When Co incorporated on the Zn sublattice (Co_Zn) in tetragonal BaZnAsF (P4/nmm) is calculated with r2SCAN with HSE06 band edges, the (-/0) acceptor level below the conduction band is 0.05 eV.
When the Cd self-interstitial (Cd_i) in tetragonal MgCd3Te4 (I-42m) is calculated with r2SCAN+rVV10 with HSE06 band edges (remark: further charges may be stable), the (0/2+) transition level above the valence band is 1.51 eV and the (0/2+) transition level below the conduction band is 0.50 eV.
We ran r2SCAN+rVV10 shifted to the HSE06 gap on C7H8N2O2 (P-1) and found that its Abbe number is 11.
When Ti8ON3 (C2/m) is calculated with r2SCAN, the position of the lowest plasmon resonance is 12.61 eV and the spectral width of the indefinite-permittivity range is 0.00 eV.
We ran r2SCAN on CoPt4 (R-3m) and found that its electric field gradient Vzz at Co is 1.24 ×10²¹ V/m², its Co quadrupolar coupling constant CQ (absolute value) is 12.6 MHz and its highest NQR transition frequency for Co is 2.69 MHz.
We ran r2SCAN on the Ba-C pair (Ba_Hf–C_O) in m-hafnium dioxide (remark: Ba_Hf–C_O(-1) is lower with its parts further apart) and found that its binding energy of the complex for Ba_Hf′′ + C_O• → (Ba_Hf–C_O)′ (positive if bound) is 1.98 eV.
We ran HSE06 on the S vacancy (V_S) in 3R-tungsten disulphide (R3m) (3a position with (x, y, z) = (0, 0, 0.42)) and found that its (-/0) acceptor level above the valence band is 1.05 eV and its (-/0) acceptor level below the conduction band is 0.55 eV.
When monoclinic RbLiHgBr4 (P2_1/m) is calculated with r2SCAN+rVV10, the η of the EFG at Li is 0.06.
We ran r2SCAN on orthorhombic PtAg8Au2 (Immm) and found that its electric field gradient Vzz at Pt is 1.90 ×10²¹ V/m², its η of the EFG at Pt is 0.41, its electric field gradient Vzz at Au is -7.03 ×10²¹ V/m², its η of the EFG at Au is 0.86, its Au quadrupolar coupling constant CQ (absolute value) is 93.0 MHz and its highest NQR transition frequency for Au is 51.9 MHz.
When an oxygen divacancy (V_O–V_O) in alpha-quartz germanium oxide (P3_121) is calculated with HSE06 (remark: v_O–v_O(+2) may not be converged), the metastable (2+/3+) triple donor level above the valence band is 1.47 eV, the metastable (2+/3+) triple donor level below the conduction band is 4.08 eV, the metastable (+/2+) double donor level above the valence band is 3.35 eV and the metastable (+/2+) double donor level below the conduction band is 2.20 eV.
We ran r2SCAN+rVV10 on orthorhombic PdF4(010) on top of tetragonal Si3Ge(210) [diamond structure (310)] and found that its work of interfacial separation is 5.46 J/m² and its interface dipole barrier is 4.82 eV.
We ran r2SCAN+rVV10 on tetragonal TaP(001) on top of monoclinic Ba3As14(010) and found that its interface dipole barrier is -0.61 eV.
We ran r2SCAN with spin–orbit coupling on trigonal MgTcBr6 (P-31m) and found that its Tc orbital moment for magnetization along [0.01 −0.04 1] is 0.039 μB, its Br orbital moment for magnetization along [0.01 −0.04 1] is 0.005 μB, its Tc orbital moment for magnetization along [−0.02 1 0.05] is 0.029 μB and its Br orbital moment for magnetization along [−0.02 1 0.05] is 0.003 μB.
We ran r2SCAN with spin–orbit coupling on orthorhombic CaFe2O4 (monocalcium ferrite) (Cmcm) and found that its orbital magnetic moment of iron with spins along c is 0.018 μB and its Fe orbital moment for magnetization along [1 0.64 0] is 0.017 μB.
We ran r2SCAN+rVV10 on trigonal CsKHg2Sb2 (P-3m1) and found that its electric field gradient Vzz at Hg is 46.1 ×10²¹ V/m², its η of the EFG at Hg is 0.00, its Hg quadrupolar coupling constant CQ (absolute value) is 431 MHz and its highest NQR transition frequency for Hg is 216 MHz.
We ran r2SCAN with spin–orbit coupling on hole transport in cubic Ag4(SO4)Te (P2_13) (remark: The undoped crystal's own electrons and holes change the coefficient by 10 μV/K or more up to 10¹⁸ per cm³ at 900 K, and the second set's often at heavier doping and lower temperature too. Those values hang on the gap, and on giving electrons and holes the same relaxation time. r2SCAN usually makes a gap too narrow. HSE06 gives these bands a gap of 1.73 eV; The holes are so heavy that they may hop rather than move in bands, which the calculation assumes) and found that its (PF/τ)_max (300 K) is 7.7 ×10¹⁰ W/(m K² s).
We ran r2SCAN+rVV10 on Ba2S (P4/nmm) and found that its plasma frequency ωp is 1.62 eV, its rms Fermi velocity ⟨v_F²⟩^(1/2) is 2.84 ×10⁵ m/s, its ρλ is 55.8 ×10⁻¹⁶ Ω m², its minimum plasma energy ħω_p is 0.45 eV, its Drude plasma energy (maximum over directions) is 1.96 eV and its ρ × λ (best axis) is 38.2 ×10⁻¹⁶ Ω m².
We ran HSE06 with spin–orbit coupling on trigonal WMoSe4 (P-3m1) and found that its intrinsic thermopower at 600 K with a scattering rate proportional to the density of states is 637 uV/K.
We ran r2SCAN+rVV10 on orthorhombic HgBiAs (Cmcm) and found that its electric field gradient Vzz at Hg is 10.7 ×10²¹ V/m², its η of the EFG at Hg is 0.55, its Hg quadrupolar coupling constant CQ (absolute value) is 100 MHz and its highest NQR transition frequency for Hg is 52.6 MHz.
When tetragonal Pd2AuGa (P4/mmm) is calculated with r2SCAN, the electric field gradient Vzz at Au is -17.4 ×10²¹ V/m² and the η of the EFG at Au is 0.00.
When tetragonal MnZn2Ge (P4/mmm) is calculated with r2SCAN with spin–orbit coupling, the MAE density is 0.18 MJ/m³ and the E_MCA is 0.067 meV per magnetic atom.
When monoclinic In4SbS8 (Cm) is calculated with r2SCAN+rVV10, the degree of spin polarisation at the Fermi energy is 90 %.
When tetragonal Sc3RuPt2 (P4/mmm) is calculated with r2SCAN, the electric field gradient Vzz at Pt is -13.3 ×10²¹ V/m² and the η of the EFG at Pt is 0.00.
When Ca2AuGa (P21/m) is calculated with r2SCAN, the electric field gradient Vzz at Au is 19.8 ×10²¹ V/m², the η of the EFG at Au is 0.95, the Au quadrupolar coupling constant CQ (absolute value) is 262 MHz and the highest NQR transition frequency for Au is 150 MHz.